crystal; case; theory; remark; result
unsupported (010) nanosheet comprising 8 cationic layers of orthorhombic Pca21-Hf0.5Zr0.5O2; polar axis c, Hf and Zr in alternate planes, with 2 H2O taken up on each face per 27 Å² cell; r2SCAN on r2SCAN+rVV10 geometries; not checked against measurements; ΔE vs. bulk m-phase (P21/c) and free H2O at 0 K 18.5 meV per cation
unsupported 6-cation-layer HfO2 (010) slab cleaved from the centrosymmetric orthorhombic Pbcn phase; indexed on a 4.9 × 5.7 × 5.2 Å cell, with 2 H2O taken up on each face per 25 Å² cell; r2SCAN+rVV10; "not checked against measurements; it may have no barrier to the lower form; only metastable"; "ΔE vs. bulk m-phase (P21/c) and free H2O at 0 K 94.4 meV per cation; energy relative to the most stable structure found for this film 47 meV per cation"